formula & system & functional & remark & Sb 5p character of the excess-electron orbital in the relaxed anion [%] & N 2p character of the excess-electron orbital in the relaxed anion [%] & O 2p character of the excess-electron orbital in the relaxed anion [%] & RMS orbital radius of the additional electron in the relaxed negative ion [angstrom] \\
\hline
gaseous Sb(NEtMe)2(OH) & name: bis(ethylmethylamido)(hydroxo)antimony & ωB97M-V//ωB97X-D3(BJ) & the ion is at best metastable & 68 & 17 & 8 & 2.2 \\